Calculated properties

| formula | space group | case | theory | result |
|---|---|---|---|---|
| YNbN2 | Pnma | neutral N-site vacancy (V_N) (next to 3 Nb and 3 Y), 32-atom cell | DFT (PBEsol) | DOS near EF (about ±0.4 eV) 0.329 states/eV per atom |
| W2V2S5Te3 | P3m1 | Mo-on-W substitution (Mo_W) (next to 6 Te), 1 in 6 | DFT (LDA) | DOS near EF (about ±0.4 eV) 0.447 states/eV per atom; spin polarization around the Fermi energy -8.59 %; net spin magnetic moment per cell 3.202 μ_B; largest on-site spin moment 0.478 μ_B |
| Pd8PtTe6 | P1 | far pair | hybrid DFT (HSE06) | DOS near EF (about ±0.4 eV) 0.436 states/eV per atom |
| CaMg5Sc4 | P4/mmm | neutral Mg-site vacancy (V_Mg) (site 2 of 3), 40-atom cell | DFT (PBEsol) | DOS near EF (about ±0.4 eV) 1.109 states/eV per atom |
| Zr2BTe | P6_3/mmc | neutral Te-site vacancy (V_Te), 32-atom cell | hybrid DFT (HSE06) | DOS near EF (about ±0.4 eV) 0.419 states/eV per atom |
| Hf3Ta4C7 | P-1 | W substituting for Hf (site 2 of 2), 1 in 6 | DFT (PBEsol) | DOS near EF (about ±0.4 eV) 0.289 states/eV per atom |
| ordered Ir3Te7.75Se0.25 | R3 | - | rMS-RPBEl | DOS near EF (about ±0.4 eV) 0.322 states/eV per atom |
| SrLaRu2Si2 | P4mm | - | SG4 | DOS near EF (about ±0.4 eV) 0.638 states/eV per atom |
| Na16Ba6N | Im-3m | neutral Ba self-interstitial (Ba_i), 46-atom cell | r2SCAN+SOC | DOS near EF (about ±0.4 eV) 0.747 states/eV per atom |
| La2Pt3InSi4 | P-4m2 | neutral Pt-on-Si antisite (site 2 of 3), 30-atom cell | DFT (r2SCAN) | DOS near EF (about ±0.4 eV) 0.316 states/eV per atom |
| Ba4Sr2AlGaO2 | I4/mmm | - | TPSS | DOS near EF (about ±0.4 eV) 0.679 states/eV per atom |
| Ir12Co2Ni | I4/m | - | DFT (r2SCAN) | DOS near EF (about ±0.4 eV) 0.936 states/eV per atom; spin polarization around the Fermi energy -10.45 %; largest on-site spin moment 1.987 μ_B; Ir4Ni–Ir4Co mixing energy (I4/m endmembers as reference) -3.298 meV per atom |
| Ag8Sn3 | C2/m | Ga-on-Sn substitution (Ga_Sn) (next to 11 Ag and 1 Sn), 1 in 9 | r2SCAN+SOC | DOS near EF (about ±0.4 eV) 0.287 states/eV per atom |
| linzhiite (iron disilicide) | - | - | DFT (r2SCAN) | DOS near EF (about ±0.4 eV) 0.380 states/eV per atom |
| La8AuZn2 | P-1 | neutral Au antisite on the Zn site (Au_Zn), 33-atom cell | DFT (r2SCAN) | DOS near EF (about ±0.4 eV) 1.051 states/eV per atom |
| CrFe8Ge3 | C2 | far pair | DFT (LDA) | DOS near EF (about ±0.4 eV) 1.245 states/eV per atom; spin polarization around the Fermi energy -15.29 %; net spin magnetic moment per cell 28.14 μ_B; largest on-site spin moment 1.863 μ_B |
| WSiC2 | R3m | Ge-on-C substitution (Ge_C) (site 3 of 8), 12.5% Ge | TM | DOS near EF (about ±0.4 eV) 0.441 states/eV per atom |
| TiNb5Mo6 | Immm | neutral Nb antisite on the Mo site (Nb_Mo) (next to 6 Nb and 2 Ti), 24-atom cell | DFT (r2SCAN) | DOS near EF (about ±0.4 eV) 0.892 states/eV per atom |
| CaMg14Hf | P-6m2 | neutral Mg vacancy (next to 12 Mg), 32-atom cell | r2SCAN+SOC | DOS near EF (about ±0.4 eV) 0.527 states/eV per atom |
| δ-Pd2Al3 | - | Ge-on-Pd substitution (Ge_Pd), 3.57% Ge | DFT (r2SCAN) | DOS near EF (about ±0.4 eV) 0.204 states/eV per atom |
| TiV2NiSi2 | R-3m | neutral Ti-site vacancy (v_Ti), 24-atom cell | DFT (PBEsol) | DOS near EF (about ±0.4 eV) 1.208 states/eV per atom |
| Hf10PtSb5 | C2 | neutral Hf vacancy (15-fold site), 32-atom cell | BLYP | DOS near EF (about ±0.4 eV) 0.744 states/eV per atom |
| Cu3Au-type Pt3In | - | Mg-on-In substitution (Mg_In), 1 in 8 | r2SCAN+SOC | DOS near EF (about ±0.4 eV) 0.683 states/eV per atom |
| ZrAgZnSn | Pmmm | - | vdW-DF2 | DOS near EF (about ±0.4 eV) 0.381 states/eV per atom |